Calculated properties

Mg3HgS4 (space group Pmn21), As substituting for S (site 1 of 3), 1 in 16 by r²SCAN -> lattice constant a 8.202 Å, lattice constant b 7.051 Å, lattice constant c 6.574 Å, mean distance from the doped site to its 4 nearest neighbours 2.604 Å, change in volume per atom 1.267 %
tetragonal Nb-Ir compound NbIr8 (space group I4/mmm, tetragonal) by LDA -> density of states within about 0.2 eV of the Fermi level 0.875 states/eV per atom
(0 0 1)-oriented orthorhombic La-In compound La2In surface (space group Pnma, orthorhombic), t_film = 19.5 Å by HSE06 (remark: doubtful: the cells may differ in a second way, such as a distortion that only some of them made, so their differences needn't come from the stated change) -> density of states within about 0.2 eV of the Fermi level 0.726 states/eV per atom
KGaH2 (space group Cmcm), (001) surface, 4.5 Å film by r2SCAN-L -> ionization potential 3.22 eV